Crystal, Space group, System, Theory, Remark, Result
Mo, Im-3m, "interstitial-substitutional B-F pair, with F replacing Mo and displaced from the ideal lattice site,, 108-site supercell, 2.26 Å apart, sharing no host neighbours, B beside 5 Mo, F beside 5 Mo", r2SCAN, -, change in relaxation volume upon pair formation -6.0 Å3; greatest distance moved by a host atom 0.18 angstrom; net Bader charge of boron -0.73 e; shortest B-Mo interatomic distance 2.24 angstrom; net Bader charge of fluorine -0.81 e; shortest F-Mo interatomic distance 2.10 angstrom
non-crystalline In-Ga oxide of metal composition In:Ga = 3:1, -, "O atom (of a hydroxyl; neighbours In at 2.19 Å (which has 6 O), In at 2.24 Å (6 O), In at 2.48 Å (6 O); H at 0.979 Å; 0.98 Å from the defect) at interstitial H (charge +1; as a hydroxyl; nearest metals In at 2.5 Å, In at 2.7 Å, In at 2.9 Å, In at 3.0 Å and In at 3.1 Å)", HSE06 ΔSCF on r2SCAN geometries, "a learned potential made the glass; without the cell's charged background, about 0.2 eV higher per unit of positive charge", O 1s BE shift vs. mean O BE of the defect-free film 1.77 eV
Al1 Sb1, -, iridium incorporated on the aluminum sublattice (IrAl), r2SCAN+rVV10 with HSE06 band edges, -, lowest value of q among the stable charge states -2 e
C1 Nb1, Fm-3m, "rhodium diffusing by the vacancy mechanism, on C's site, paired with a vacancy of C", optB86b-vdW on r2SCAN geometries, not checked against measurements, solute–vacancy binding enthalpy at 0 K (positive when the pair is bound) 0.01 eV
CuAu-type InGaAs₂, -, "complex formed by carbon incorporated on the arsenic sublattice and interstitial hydrogen (C_As–Hᵢ), In and Ga in alternate (001) planes (the real alloy is mostly random), charge 0, Cs symmetry, local vibrational mode: the highest of 6, mainly a stretch of C-H", HSE06 at r2SCAN's lattice, the structure may be metastable in r2SCAN, "ω_harm (64-site cell, 1 k-point) 2945 1/cm"
(101)-oriented alpha-cristobalite SiO₂ with 4.9 Q3 Si-OH surface sites per nm², -, "band of the O-H stretch of weakly hydrogen-bonded OH bonded to Si (2 modes per cell) at the reacting site after the step O-H* + SiMe3(NMe2) → O-SiMe3* + HNMe2, 1.6 nm² cell", PBEsol, the product may have lower forms, ⟨d⟩ of the stretching bonds 0.977 angstrom
gas-phase dissociative ionization e⁻ + SeMe(NiPr2) → Se(NiPr2) + CH3⁺ + 2 e⁻, -, -, B2GP-PLYP-D3(BJ)//ωB97X-D3(BJ), not checked against measurements, thermochemical onset at 0 K 11.79 eV
N1 Sc1, Fm-3m, "in tension along [100], other stresses relaxed", HSE06 on r2SCAN geometries, the same calculation in r2SCAN missed its lab check; in r2SCAN an instability sets in before the peak, theoretical tensile strength (estimated at the strain of the r2SCAN stress peak) 23.4 GPa
H loss from SiH₃CH₃* to form SiH₂CH₃* and H* on the Si-terminated (112) facet of tetragonal-phase WSi₂ already carrying 14.5 Si adatoms per nm², -, 1.24 nm² cell, r2SCAN+rVV10//rev-vdW-DF2, the same calculation in rev-vdW-DF2 missed its lab check on clean surfaces' barriers; the surface itself rearranges; the layer rearranges into a lower form than its reference; an adsorbed state may be short-lived; the search may have missed a lower arrangement of the layer, transition-state energy relative to the adsorbed reactant 0.42 eV
Al1 N1, -, "arsenic incorporated on the aluminum sublattice (AsAl), net spin 1 μB at charge +1 and 0 μB at charge 0", HISS, one charge is never the lowest (negative U); one vibration describes it poorly; such values missed their lab check, "Huang–Rhys factor on the q = +1 potential energy surface, starting from the q = 0 structure 28; ħΩ (charge +1, +1/0 configuration coordinate) 51 meV; Huang–Rhys factor on the q = 0 potential energy surface, starting from the q = +1 structure 29; ħΩ (charge 0, +1/0 configuration coordinate) 52 meV; free-to-bound emission linewidth at 0 K (electron capture in charge state +1) 0.38 eV; spectral width of the emission at T = 0 K (h⁺ capture, initial q = 0) 0.53 eV"
O₂ adsorbed on Ru(10-15) precovered with 1.2 chd per nm², -, "1.69 nm² cell, chd: 1,3-cyclohexadiene", optB88-vdW//rev-vdW-DF2, the same calculation in rev-vdW-DF2 missed its lab check on clean surfaces; an adsorbed state may be short-lived; it may split as it lands, adsorption energy E_ads (negative = bound) -2.71 eV
O vacancy with added 2 H near the interface of amorphous Al2O3 on ZnO(11-20), -, 0.5 Å into the ZnO from interface 1, HSE06, one site in one model, total spin magnetisation in charge state 0 0.00 μB
cubic Y2O3, Ia-3, "Si on Y's site next to a vacancy of O, charge +1, C1 symmetry, local vibrational mode: the 3rd highest of 3, mainly a stretch of O-Si", RPBE at r2SCAN's lattice, "its lab check passed, but had no case like this; may lie within the host's longitudinal optical band", harmonic frequency ω 636 1/cm
Ga₂O₃ in the amorphous state, -, "reaction Ga-O + NH3 → Ga-NH2 + H-O of one molecule with one Ga-O bond, at one 2.01 Å bond picked as typical, with the attacked Ga bonded to 6 O, and the leaving O to 3 Ga at angles of 112° and 136° to the bond", rev-vdW-DF2 on r2SCAN+rVV10 geometries, "barely checked against measurements; a learned potential made the glass; other bonds change too; probably about 0.2 eV too low, to judge by coupled cluster on molecules; the search is unsure in glasses with a metal; includes a lasting rearrangement of the glass; a higher saddle may lie on the way", transition-state energy relative to the gas-phase molecule and pristine glass 2.28 eV
bare monoclinic-phase HfO₂(-111), -, "reaction SiMe3(NHSiMe3) → SiMe3* + NHSiMe3* (dissociative adsorption), 1.31 nm² cell", r2SCAN+rVV10, this method missed its lab check on barriers, "transition-state energy above the adsorbed reactants 0.45 eV; transition-state energy relative to the separated reactants -1.10 eV; energy barrier in the reverse direction 1.19 eV; maximum cumulative rise in energy from any state to a later one on the reaction profile, net of any dips 0.45 eV"
the reaction CCH2CCHCHCC* → CCHCHCC* + CH2C* on Ir(100), -, -, RPBE//rev-vdW-DF2, not checked against measurements, "reaction energy E_rxn, non-interacting separate adsorbates 0.22 eV"
the aqueous cleavage of the Ti-O bond of Ti(OH)F2-OTi(OH)3 (a cluster model of TiO2) by HF2⁻, -, "3 further explicit waters, etchant at 1 mol/L, a path on which the metal first binds the new group", LC-ωPBE-D3(BJ)/SMD//B3LYP-D4, "this method missed its lab check; includes the metal's uptake of water; the metal may hold too few waters; forms with a further bridge, which can be much lower, were left out", "Gibbs free energy of the third intermediate (bond intact, new non-water ligand on the metal) relative to the separated reactants at 25 °C -53.7 kJ mol⁻¹; Gibbs free energy of the fourth transition state (Ti-O bond cleavage) relative to the separated reactants at 25 °C -14.6 kJ mol⁻¹; Gibbs energy ΔG of the post-reactive complex relative to the reactants at infinite separation (25 °C) -41.7 kJ mol⁻¹"
Ga1 Sb1, F-43m, "Ga-site Si at the 90° Sb-core Shockley partial, Burgers vector 1/6⟨112⟩, line along ⟨110⟩, glide plane (111), core structure: glide set, with the double-period reconstruction, one defect per 17.3 Å of line", dielectric-dependent r2SCAN hybrid on r2SCAN geometries, "the same calculation in r2SCAN missed its lab check in Si; the core shifts or is rebuilt, so it depends on the defects' spacing; includes the potential of a charged line, which depends on the cell; an electronic state is unsure", "defect–dislocation interaction energy at E_F = E_g/2 above the VBM, attraction counted as positive, charge -1 at the core and +1 in bulk 0.39 eV"
gaseous GeCl3(NHMe), -, name: trichloro(methylamino)germane, binary-encounter-Bethe (BEB) theory on G0W0 levels//ωB97X-D3(BJ), not checked against measurements, "k_iz (Maxwellian, T_e = 2 eV) 3.1e-16 m³/s; k_iz (Maxwellian, T_e = 3 eV) 3.1e-15 m³/s; k_iz (Maxwellian, T_e = 5 eV) 2.3e-14 m³/s; k_iz (Maxwellian, T_e = 10 eV) 1.3e-13 m³/s"
wurtzite GaN, P63mc, "Sn on Ga's site next to a vacancy of N, charge +1, spin 1/2, about C1 symmetry, nucleus: Ga with 3 N at 1.90 to 1.93 Å, 3.24 Å from the atom with the most spin", HSE06, the isotropic part lacks core polarization, ⁶⁹Ga A-tensor eigenvalue of least magnitude 370 MHz; gallium-69 hyperfine parameter along the principal axis of second-strongest coupling 371 MHz; ⁶⁹Ga principal hyperfine coupling constant (largest in magnitude) 456 MHz
reaction H2O* + O* → 2 OH* on Al/Cu-terminated η2-CuAl(001) (axes b < c < a), -, -, r2SCAN+rVV10//rev-vdW-DF2, not checked against measurements, "reaction energy E_rxn, non-interacting separate adsorbates -0.82 eV"
amorphous indium gallium zinc oxide with an atomic ratio of In:Ga:Zn = 5:1:6, -, "O atom (bonded to 2 In and 2 Zn; 3.83 Å from the defect) at interstitial H (charge -1; as a hydroxyl; nearest metals Zn at 2.4 Å, Zn at 2.4 Å, In at 2.6 Å, In at 2.7 Å and Ga at 3.1 Å)", r2SCAN, "such values missed their lab check; a learned potential made the glass; it may ionize in a larger cell; metals trap two of the electrons, and in HSE06 such forms are almost never as stable as charge +1", C_Q (e²qQ/h) of ¹⁷O -2.00 MHz; quadrupolar asymmetry 0.53
TiC, Fm-3m, "Cl migration by the interstitial mechanism, at rest Cl takes a site of C and pushes that atom out, at the highest saddle for diffusion in three dimensions, Cl next to 4 Ti and 2 C, host C displaced off the lattice sites", r2SCAN, -, shortest Cl-Ti interatomic distance 2.08 angstrom; shortest Cl-C interatomic distance 2.59 angstrom; Cl–vacancy distance (vacancy on the nearest ideal C site) 1.51 angstrom; Cl hop length 3.04 angstrom
Cu(CH₃C(CH₂)CH₃)* → Cu* + CH₃C(CH₂)CH₃* on the Al/Cu-terminated θ-CuAl₂(101) surface, -, -, optB88-vdW//rev-vdW-DF2, the same calculation in rev-vdW-DF2 missed its lab check, transition-state energy relative to the adsorbed reactant 0.54 eV